Simulation summary

BEEF-vdW on rev-vdW-DF2 geometries run on clean Al(111) single-crystal surface, ordered monolayer of the amine C8H19N (R-NH2 → RNH2*, R = octyl), Γ = 4.15 molecules nm⁻², 2/cell (remark: not checked against measurements) finished: work function of the uncoated surface = 4.27 eV